DFT results

pristine ruthenium (0001) substrate, surface Ru atom (bonded to 9 Ru, and to O and C of the adsorbate; level with the adsorbate-free surface's top heavy atom) beside reacted W(CO)6 (split into C5O5W (on Ru) and CO (on Ru)), adsorption density 0.99 nm⁻² / r²SCAN on r²SCAN+rVV10 geometries (remark: other products may be lower) / ground-state Bader charge of Ru 0.20 e / final-state partial charge on Ru from Bader analysis, including the charge of the core hole -0.11 e